First-principles data

Pt4BP (P4/mmm)
functional: DFT-PBEsol
density of states within about 0.2 eV of the Fermi energy: 0.282 states/eV per atom
direction-averaged ω_p: 5.711 eV
in-plane Drude plasma frequency: 5.055 eV
c-axis Drude plasma frequency: 6.837 eV
orientation-averaged ρλ product: 12.09 10⁻¹⁶ Ω m²
basal-plane ρλ: 17.02 10⁻¹⁶ Ω m²

CuRuMo2 (Cmmm)
functional: DFT-PBEsol
remark: without LO-TO splitting
maximum zone-center phonon frequency (no LO-TO splitting): 247 cm-1

ordered Ba0.5Sr0.5Bi5 (C2/m), [010], [100] shear strain component = +4.5%
functional: HISS
remark: doubtful: it relaxed to a cell whose proportions differ from the given one's by over 8%
density of states within about 0.4 eV of the Fermi energy: 0.343 states/eV per atom
E_strained − E_unstrained: 2.688 meV atom⁻¹
shear stress: 0.557 GPa

ZnCdSSe (Cm)
functional: PET-OMat-S (machine-learned potential)
formation energy from the elements: -0.67 eV/atom

Bi2O2Te (I4/mmm), -0.8% biaxial strain in the (001) plane
functional: DFT (LDA)
density of states within about 0.2 eV of the Fermi energy: 0.072 states/eV per atom

Pd2CuZn (P-1)
functional: SG4
density of states within about 0.4 eV of the Fermi energy: 0.455 states/eV per atom

Ge2S3 (R-3), [0001] axis strained uniaxially by +2%
functional: rVV10
E_strained − E_unstrained: 0.548 meV atom⁻¹
uniaxial stress (tension positive): 0.398 GPa

Ga3CuP2S2 (P-4m2)
functional: DFT (r2SCAN)
formation energy from the elements: -0.61 eV/atom